tetragonal GeTaNbO6 (space group P42nm, tetragonal) was studied in PBEsol, where its mass density equals 6.680 g/cc, its average nearest-neighbour interatomic distance equals 2.008 Å, its lattice parameter a equals 4.814 Å, its lattice parameter c equals 9.495 Å and its mean distance d_avg of the 6 nearest atoms from the Ge site equals 2.236 Å.

trigonal VPtS2Se2 (space group P-3m1, trigonal) was studied in PBE+D3(BJ), where its formation energy per atom equals -0.55 eV atom⁻¹.

SnGeO4 (space group P21/c) (-0.8% biaxial strain in the (001) plane) was studied in PBEsol, where its lowest zone-center optical phonon frequency (negative if imaginary) equals 42.91 1/cm.

Within revPBE+D3, tetragonal ordered Rb0.5K0.5Br0.5I0.5 (space group P4/mmm, tetragonal) (biaxially strained by +3.6% in the (001) plane, cell otherwise fixed) is found to have a hole conductivity effective mass (directional harmonic mean) of 1.685 m0, a strain energy per atom of 9.271 meV atom⁻¹ and a mean in-plane stress (negative in compression) of 0.875 GPa.